First-principles data

r2SCAN run on orthorhombic Zr3GaN in Cmcm, no. 63 finished: work of adhesion Wad on Cu(001) (r2SCAN) = 2.80 J/m2, wetting ratio with the copper (001) surface calculated using the r²SCAN meta-GGA = 0.80